Computed values

Formula	Symmetry	Case	Functional	Surface energy [J/m2]
NiIrSi2(100)	Pmn2_1	3.4 Å film	PET-OMat-S (machine-learned potential)	1.69